DFT results

Q: What does r²SCAN give for zincblende SnGe (at 6 GPa)?
A: The volume is 26.3 Å³/atom.

Task: estimate the MACE-MPA-0 (machine-learned potential) result for Sc₂Ru₃Ni₃C₂ in P4̄m2 ((001) biaxial strain, ε = -1%).
Answer: volume 12.5 Å³/atom

Task: estimate the PET-OMAD-S (machine-learned potential) result for L12 Ni₃Ge in Pm3̄m (at 2 GPa).
Answer: volume 10.8 Å³/atom

Q: What does LDA give for Ti₄CN₃ in C2/m (-0.8% uniaxial strain parallel to [100])?
A: The density of states within about 0.2 eV of the Fermi level is 0.354 states/eV per atom, the energy relative to the unstrained cell is 0.916 meV/atom and the uniaxial stress, positive in tension is -3.905 GPa.

Task: estimate the rVV10 result for AlCu in R3̄m.
Answer: density of states within about 0.2 eV of the Fermi level 0.312 states/eV per atom and mean Fermi velocity 9.791 10⁵ m/s

Task: estimate the HSE06@PBE result for an ultrathin sheet of ZnGeBr₆.
Answer: calculated band gap 2.63 eV

Task: estimate the PET-OMat-S (machine-learned potential) result for CoPtMnNi in P4mm (remark: doubtful: it relaxed to a cell whose proportions differ from the given one's by over 8%).
Answer: energy of formation -0.04 eV/atom

Task: estimate the PBE0 result for ScAlN₂ in P3m1.
Answer: calculated smallest direct gap 5.252 eV